Simulation summary

| Formula | Case | Functional | Remark | Partial charge of the attacked magnesium from Bader analysis [e] | QTAIM charge of the leaving O atom [e] | net atomic charge of the molecule's attacking H from Bader analysis [e] | Transferred-H Bader charge [e] |
|---|---|---|---|---|---|---|---|
| amorphous MgSiO3 | reaction Mg-O + H2 → Mg-H + H-O of one molecule with one Mg-O bond, at one 2.03 Å bond picked as typical, with the attacked Mg bonded to 5 O, and the leaving O to 1 Si and 2 Mg at angles of 121° and 124° to the bond, at the transition state | r2SCAN+rVV10 | a learned potential made the glass; other bonds change too | 1.66 | -1.56 | -0.72 | 0.64 |